{"formula": "dissociation of adsorbed CH3CH2C(C)O into adsorbed CH3CHC(C)O and H on Ru(10-15)", "xc": "harmonic transition-state theory on RPBE//rev-vdW-DF2", "log10(k1/s⁻¹), forward step, T = 200 °C": 9.5, "log10(k1/s⁻¹), forward step, T = 300 °C": 10.0, "log10(k1/s⁻¹), forward step, T = 400 °C": 10.4, "log10 of the reverse rate constant in s⁻¹ at 300 °C, per site at unit coverages": 5.7}
{"formula": "gaseous V(OiPr)2⁻", "case": "triplet, anion of: diisopropoxovanadium", "xc": "r²SCAN-D4//ωB97X-D3(BJ)", "ΔE_elec (quintet − triplet) [eV]": 0.15}
{"formula": "O vacancy with added N near the interface of monoclinic HfO2(001) on amorphous SiO2", "case": "0.2 Å into the monoclinic HfO2 from interface 1", "xc": "r2SCAN meta-GGA", "remark": "one site in one model; includes a wider rearrangement of the stack; the same calculation in HSE06 missed its lab check", "trap level Et(+2/+1) above EV of monoclinic HfO2 [eV]": 1.32, "trap level Et(+1/-1) above EV of monoclinic HfO2 [eV]": 1.73}
{"formula": "m-hafnium(IV) oxide", "case": "Ir_i defect, charge +1, atom: Ir with 4 O at 2.05 to 2.06 Å and 2 Hf at 2.54 Å, part of the defect", "xc": "HSE06 ΔSCF on r²SCAN geometries", "remark": "such values missed their lab check, which had only other elements; the frozen core may make Ir's shifts too large", "Ir 4f core-level shift with respect to Ir_Hf in the -1 charge state [eV]": -1.14}
{"formula": "diamond cubic Si", "sg": "Fd-3m", "case": "Ge on Si's site next to a vacancy of Si, charge +1, spin 1/2, about Cs symmetry, nucleus: Si with 3 Si at 2.34 to 2.37 Å, 3.86 Å from the atom with the most spin, mean of 2 alike", "xc": "HSE06 hybrid DFT", "remark": "sensitive to the k-mesh; rough, as it's sensitive to the k-mesh; the isotropic part lacks core polarization", "smallest-magnitude principal value of the ²⁹Si hyperfine tensor [MHz]": -19.8, "intermediate-magnitude principal value of the ²⁹Si hyperfine tensor [MHz]": -20.8, "²⁹Si principal hyperfine coupling constant of largest magnitude [MHz]": -26.0}
{"formula": "organosilicate glass (SiCOH) with one methyl group to three Si (modelled as Si30C10O55H30)", "case": "reaction Si-O + HCl → Si-Cl + H-O of one molecule with one Si-O bond, mean over 3 typical bonds", "xc": "r²SCAN on r²SCAN+rVV10 geometries", "remark": "barely checked against measurements; the glass is a bond-switching model; probably about 0.2 eV too low, to judge by coupled cluster on molecules; at some sites a higher saddle may lie on the way", "ETS (vs. free gas + empty glass) [eV]": 1.71, "ETS − E(lowest state of the molecule beside the bond) [eV]": 1.57}
{"formula": "free pair of neutral potassium and xenon atoms", "case": "lowest electronic state found, the interaction energy over the bare nuclei's repulsion", "xc": "scalar-relativistic r²SCAN", "remark": "not checked against measurements", "screening function at r = 0.6 Å": 0.0420, "screening function at r = 0.7 Å": 0.0297, "screening function at r = 0.8 Å": 0.0221, "screening function at r = 0.9 Å": 0.0169, "screening function at r = 1 Å": 0.0132, "screening function at r = 1.1 Å": 0.0102}
{"formula": "a-Ta2O5 slab with 4.7 surface OH per nm²", "case": "reaction [C5H7O2]* + HfCl4 → Cl* + [C5H7O2]HfCl3* at a full inhibitor layer of acetylacetone (enol) (bound by Hacac + OH* → C5H7O2* + H2O; 3.1 per nm²), 1.27 nm² cell, gas at 10 Pa", "xc": "transition-state theory on optB88-vdW//r²SCAN+rVV10", "remark": "not checked against measurements; from a constrained structure, not a true saddle; one patch of a glass that a learned potential made; the slab has a lower form; the top may be a constrained point on the way into the layer; with estimated vibrations", "log10(k/s⁻¹) from the adsorbed state at 250 °C": 0.8}
{"formula": "gaseous Si(SiCl3)Cl", "case": "name: chloro(trichlorosilyl)silicon", "xc": "B2GP-PLYP-D3(BJ)//ωB97X-D3(BJ)", "IP_vert [eV]": 8.89, "adiabatic IP [eV]": 8.41}
{"formula": "w-AlN:Lu with Lu at 33.3% of cation sites", "case": "(0001) film at 0% biaxial strain, one quasi-random Al32Lu16N48 cell, uniform polarization reversal through the layered hexagonal structure", "xc": "DFT-LDA", "remark": "not checked against measurements", "polarization switching barrier [meV per formula unit]": 283.0, "energy of the switched state referenced to the as-built state, dopants staying on the same sites [meV per formula unit]": 1.9, "switched charge density along c divided by two (Ps) [μC/cm²]": 109.4}
{"formula": "free pair of neutral sodium and phosphorus atoms", "case": "lowest electronic state found, relative to the separate atoms", "xc": "scalar-relativistic r²SCAN", "remark": "not checked against measurements", "interatomic potential at 1.4 Å [eV]": 10.26, "interatomic potential at 1.5 Å [eV]": 7.605, "interatomic potential at 1.6 Å [eV]": 5.490, "interatomic potential at 1.8 Å [eV]": 2.258, "interatomic potential at 2 Å [eV]": 0.494, "interatomic potential at 2.2 Å [eV]": -0.663}
{"formula": "gas-phase reaction BF3(NMe3) → BF3 + NMe3", "xc": "r²SCAN-D4//PBE0-D3(BJ)", "remark": "this method missed its lab check", "ΔH_diss(298 K) of the bond [kJ mol⁻¹]": 121.4}
{"formula": "hydroxylated α-Al2O3(0001), with 15.3 bridging OH per nm²", "case": "reaction O-H* + O-SiMe2(NMe2)* → (O)2SiMe2* + HNMe2 (later ligand exchange; following O-H* + SiMe2(NMe2)2 → O-SiMe2(NMe2)* + HNMe2; the grafted Si is bonded to one O of the surface), 1.37 nm² cell", "xc": "r²SCAN+rVV10", "net Bader charge of the reacting O atom at the saddle point [e]": -1.61, "net Bader charge of the reacting H atom at the saddle point [e]": 0.55, "net Bader charge of the reacting Si atom at the saddle point [e]": 3.08, "net Bader charge of the reacting N atom at the saddle point [e]": -1.35}
{"formula": "gas-phase dissociative electron attachment e⁻ + Ti(NEtMe)3 → Ti(NEtMe)2⁻ + NEtMe", "xc": "ωB97M-V//ωB97X-D3(BJ)", "remark": "not checked against measurements; spin-contaminated", "thermochemical onset at 0 K [eV]": 3.14}
{"formula": "borophosphosilicate glass (Si28B6P4O75, B:P:Si = 3:2:14)", "case": "reaction P-O + H2O → P-OH + H-O of one molecule with one P-O bond, at one 1.56 Å bond picked as typical, with the attacked P bonded to 4 O, and the leaving O to 1 P and 1 Si at an angle of 147° to the bond", "xc": "r²SCAN on r²SCAN+rVV10 geometries", "remark": "barely checked against measurements; the glass is a bond-switching model; other bonds change too; probably about 0.2 eV too low, to judge by coupled cluster on molecules; the highest of 2 saddles; the H passes by way of another atom; a higher saddle may lie on the way", "ETS (vs. free gas + empty glass) [eV]": 1.28}
{"formula": "a-SiO2 slab with 4.1 surface OH per nm²", "case": "reaction [C2H3O2]* + Mo(CO)6 → [C2H3O2]Mo(CO)5* + CO at a full inhibitor layer of acetic acid (bound by AcOH + OH* → C2H3O2* + H2O; 3.4 per nm²), 1.45 nm² cell", "xc": "optB88-vdW//r²SCAN+rVV10", "remark": "not checked against measurements; from a constrained structure, not a true saddle; one patch of a glass that a learned potential made; the slab has a lower form", "transition-state level, with the zero of energy at the separated reactants [eV]": 0.56, "transition-state energy relative to the adsorbed state [eV]": 1.40}
{"formula": "amorphous In-Ga-Zn-O (In:Ga:Zn = 2:1:3)", "case": "O atom (bonded to 2 In, 1 Ga and 1 Zn; 3.47 Å from the defect) at an O vacancy holding two H (charge +2; as one H on metal and a hydroxyl; the missing O was bonded to 1 In and 3 Zn; nearest metals Zn at 1.7 Å, Zn at 2.2 Å, Zn at 2.2 Å, In at 2.5 Å and Zn at 3.0 Å)", "xc": "r2SCAN meta-GGA", "remark": "not checked against measurements; a learned potential made the glass; without the cell's charged background, about 0.2 eV higher per unit of positive charge; with the core hole its sign may differ", "initial-state O 1s core-level binding energy shift relative to the O average in the defect-free film [eV]": -0.11, "O 1s BE shift (initial state only, same atom, defective minus pristine) [eV]": -0.27}
{"formula": "ZrO2 (polar orthorhombic Pca2₁) doped with Gd on 6.25% of the cation sublattice and charge-balanced by vacancies on 1.56% of O sites", "case": "(001) film at 0% biaxial strain, one quasi-random Zr30Gd2O63 cell, uniform polarization reversal with oxygen crossing the cation planes, through Pbcm", "xc": "r²SCAN+rVV10", "remark": "this method missed its lab check; real films switch at far lower fields", "intrinsic switching field from the maximum slope of the energy path, forward [MV/cm]": 15.7, "intrinsic coercive field from the maximum slope of the switching path, backward [MV/cm]": 14.2}
{"formula": "dissociation of adsorbed P2 into 2 P adatoms on the Al-terminated Al3Ti(110) surface", "xc": "harmonic transition-state theory on rev-vdW-DF2", "remark": "this method missed its lab check on barriers", "log10(k1/s⁻¹), forward step, T = 200 °C": 8.8, "log10(k1/s⁻¹), forward step, T = 300 °C": 9.5, "log10(k1/s⁻¹), forward step, T = 400 °C": 10.0, "log10 of the reverse rate constant in s⁻¹ at 300 °C, per site at unit coverages": 11.4}
{"formula": "Ga2Mg", "sg": "P63/mmc", "case": "r2SCAN structure", "xc": "PBEsol + Boltzmann transport with a constant relaxation time", "remark": "the same calculation in r2SCAN missed its lab check on Hall coefficients for a constant mean free path", "ordinary RH (B ∥ a, B → 0, 295 K) [×10⁻¹⁰ m³/C]": -3.17, "normal Hall coefficient at 295 K in a weak magnetic field parallel to c (negative for n-type conduction) [×10⁻¹⁰ m³/C]": -1.72, "ordinary ⟨RH⟩ (295 K, B → 0, orientation average) [×10⁻¹⁰ m³/C]": -2.69}
{"formula": "ZrO2 (polar orthorhombic Pca2₁) doped with Sc on 6.25% of the cation sublattice and charge-balanced by vacancies on 1.56% of O sites", "case": "(111) film at 0% biaxial strain, one quasi-random Zr30Sc2O63 cell, single domain, axis 1 the long one and 3 along the polarization as counted from fluorite", "xc": "DFT-LDA", "remark": "not checked against measurements", "C11 [GPa]": 387, "C22 [GPa]": 386, "C33 [GPa]": 381, "C23 [GPa]": 135, "C13 [GPa]": 129, "C12 [GPa]": 164}
{"formula": "NH3 adsorbed on bare Re(0001)", "case": "coverage 0.95 per nm², intact", "xc": "vdW-DF2", "remark": "the same calculation in r2SCAN+rVV10 missed its lab check", "adsorption energy E_ads (negative = exothermic) [eV]": -0.82}
{"formula": "chlorine substituting for oxygen in amorphous gallium zinc oxide with Ga:Zn = 2:1", "case": "at an O site originally bonded to Ga at 1.82 Å, Ga at 1.84 Å, Zn at 1.95 Å, Fermi level at the conduction band minimum, against ½Cl2 and ½O2", "xc": "HSE06 hybrid DFT", "remark": "a learned potential made the glass; not checked against measurements; one site in one model; includes a lasting rearrangement of the glass", "E_form, charge state +1 [eV]": 2.99, "E_form, charge state -1 [eV]": 3.73}
{"formula": "ion-pair dissociation of gaseous SnF into Sn⁺ and F⁻ by electron impact", "xc": "CCSD(T)//ωB97X-D3(BJ)", "remark": "not checked against measurements", "thermochemical onset at 0 K [eV]": 8.69}
{"formula": "C adatom layer on Ti5Si3(0001) terminated by both Si and Ti atoms", "case": "1.44 nm² cell", "xc": "optB88-vdW//rev-vdW-DF2", "remark": "not checked against measurements; the surface itself rearranges; lies above a mixture of thinner and denser layers in rev-vdW-DF2; its magnetic state may differ from rev-vdW-DF2's; the program warned about an electronic state", "mean reaction energy per adsorbate for forming the adlayer from CH4(g) and H2(g), at 12.5 nm⁻² [eV]": 1.23}
{"formula": "the gas-phase silylation Pt(MeCp)(CH3)3 + SiH4 → Pt(MeCp)(SiH3)(CH3)2 + CH4", "xc": "PW6B95-D3(BJ) on a saddle from the learned potential OrbMol-v2", "remark": "not checked against measurements; DFT didn't confirm this saddle", "Eel(TS) − ΣE_el(isolated reactants) for the singlet path [kJ mol⁻¹]": 130.1}
{"formula": "interstitial hydrogen near the Si(001)/SiO2 interface (model 2)", "case": "7.3 Å into the Si from interface 1, bonded to 2 Si at charge +1, bonded to 1 Si at charge -1", "xc": "HSE06 hybrid DFT", "remark": "one site in one model", "net magnetic moment (spin only) in charge state +1 [μ_B]": 0.00, "distance from the H atom to its nearest bonded neighbor, Si, in the +1 charge state [Å]": 1.594, "net atomic charge on the H atom from IAO population analysis, charge state +1 [e]": -0.13}
{"formula": "CoSi2 (cobalt disilicide)", "sg": "Fm-3m", "case": "substrate-free layer, 1.12 nm thick, parallel to the (111) plane, 11 atomic layers, both faces Si-terminated and cut 1.53 Å above the next Si layer", "xc": "r2SCAN meta-GGA", "remark": "not checked against measurements", "formation energy per atom relative to the bulk compound at 0 K (chemical potential of excess atoms taken from silicon in the diamond structure) [eV per atom]": 0.289, "surface energy per nominal area at 0 K (excess atoms referenced to diamond-cubic Si) [J m⁻²]": 2.09}
{"formula": "single N-for-O substitution in an amorphous InGaZnO4 model obtained by cooling at 270 K ps⁻¹", "case": "at an O site originally bonded to Zn at 2.00 Å, Zn at 2.00 Å, In at 2.09 Å, Ga at 2.26 Å, Fermi level at the conduction band minimum, against ½N2 and ½O2", "xc": "HSE06 hybrid DFT", "remark": "a learned potential made the glass; not checked against measurements, and a related check on crystals missed; one site in one model; includes a lasting rearrangement of the glass", "E_form, charge state +1 [eV]": 4.72}
{"formula": "reaction MoH2Cp2* + H* → MoHCp2* + H2* on Mo(110)", "xc": "rev-vdW-DF2", "remark": "this method missed its lab check; only an estimate, as no saddle converged", "activation energy relative to the separately adsorbed reactants [eV]": 1.66}
{"formula": "amorphous In-Ga-Zn-O (In:Ga:Zn = 1:3:6)", "case": "O atom (neighbours Ga at 1.83 Å (which has 4 O), Zn at 1.85 Å (3 O), Zn at 1.94 Å (3 O); 2.5 Å from the defect) at an O vacancy holding one H (charge +1; as H on metal; the missing O was bonded to 2 Ga and 1 Zn; nearest metals Ga at 1.8 Å, Zn at 2.3 Å, Ga at 2.3 Å, Zn at 3.1 Å and Ga at 3.1 Å)", "xc": "LAK on r²SCAN geometries", "remark": "such values missed their lab check; a learned potential made the glass", "¹⁷O C_Q [MHz]": 5.05, "ηQ": 0.27}
{"formula": "antipolar Pbca phase of ZrO2 with 6.25% Ge substitution on the cation sublattice", "case": "clamped to the polar phase's (001) plane at +1% biaxial strain, in its own lowest orientation, one quasi-random Zr30Ge2O64 cell", "xc": "HSE06 on r²SCAN+rVV10 geometries", "remark": "not checked against measurements", "calculated band-gap energy (counting any defect levels) [eV]": 4.84}